formula, symmetry, method, remark, result
hafnium silicon telluride, P4/nmm, HSE06+SOC, -, 300 K conductivity-to-relaxation-time ratio (undoped) 280 ×10¹⁸ per Ω m s; 600 K conductivity-to-relaxation-time ratio (undoped) 280 ×10¹⁸ per Ω m s; 900 K conductivity-to-relaxation-time ratio (undoped) 270 ×10¹⁸ per Ω m s
NbSe2Cl2, P-1, r2SCAN+SOC, "The undoped crystal's own electrons and holes change the coefficient by 10 μV/K or more up to 10¹⁸ per cm³ at 900 K, and the second set's often at heavier doping and lower temperature too. Those values hang on the gap, and on giving electrons and holes the same relaxation time. r2SCAN usually makes a gap too narrow. HSE06 gives these bands a gap of 1.87 eV", electrical conductivity per relaxation time σ/τ of the undoped material in its most conductive direction at 600 K 0.00027 ×10¹⁸ per Ω m s; electrical conductivity per relaxation time σ/τ of the undoped material in its most conductive direction at 900 K 0.018 ×10¹⁸ per Ω m s; undoped electrical conductivity over relaxation time along the second principal axis at 600 K 0.00016 ×10¹⁸ per Ω m s; undoped electrical conductivity over relaxation time along the second principal axis at 900 K 0.0098 ×10¹⁸ per Ω m s; undoped σ/τ along the least conducting axis at 600 K 4.8e-05 ×10¹⁸ per Ω m s; undoped σ/τ along the least conducting axis at 900 K 0.0031 ×10¹⁸ per Ω m s